## gaseous Ir(OAc)3, name: tris(acetato)iridium
B2GP-PLYP-D3(BJ)//ωB97X-D3(BJ) results
remark: not checked against measurements
IE_v: 8.05 eV
adiabatic ionization energy: 7.89 eV
EA (adiabatic): 1.32 eV
vertical detachment energy of the anion: 3.08 eV

## gaseous GeH(GeH3), name: (germyl)hydridogermanium
B2GP-PLYP-D3(BJ)//ωB97X-D3(BJ) results
IE_v: 8.69 eV

## gaseous Au(PMe3), name: (trimethylphosphine)gold
r²SCAN-D4//ωB97X-D3(BJ) results
remark: not checked against measurements
IE_v: 5.91 eV
adiabatic ionization energy: 5.67 eV
adiabatic EA with the anion optimized to a complex of weakly interacting fragments: 1.03 eV
vertical detachment energy (VDE) of the anion as a loosely bound fragment complex: 2.43 eV

## gaseous SeOCl, name: chlorooxoselenium
CCSD(T)//ωB97X-D3(BJ) results
remark: not checked against measurements
IE_v: 9.47 eV
adiabatic ionization energy: 9.41 eV
vertical first electron affinity: 1.82 eV

## gaseous InHEt, name: ethylhydridoindium
r²SCAN-D4//ωB97X-D3(BJ) results
remark: not checked against measurements
IE_v: 7.10 eV
adiabatic ionization energy: 6.21 eV
vertical first electron affinity: 0.77 eV
EA (adiabatic): 1.23 eV
vertical detachment energy of the anion: 1.44 eV

## gaseous Mo(PhEt)(CO)2, name: dicarbonyl(ethylbenzene)molybdenum
PBE0-D3(BJ)//ωB97X-D3(BJ) results
remark: not checked against measurements
IE_v: 6.91 eV
adiabatic ionization energy: 6.70 eV
vertical first electron affinity: 0.96 eV
EA (adiabatic): 1.21 eV
vertical detachment energy of the anion: 1.40 eV

## gaseous TaCl4(OH), name: tetrachloro(hydroxo)tantalum
PBE0-D3(BJ)//ωB97X-D3(BJ) results
remark: not checked against measurements
IE_v: 10.81 eV
adiabatic ionization energy: 9.86 eV
vertical first electron affinity: 1.98 eV
EA (adiabatic): 2.23 eV
vertical detachment energy of the anion: 2.58 eV

## gaseous Mn(CO)2, name: dicarbonylmanganese
CCSD(T)//ωB97X-D3(BJ) results
remark: not checked against measurements; spin-contaminated
IE_v: 6.81 eV
vertical first electron affinity: 0.41 eV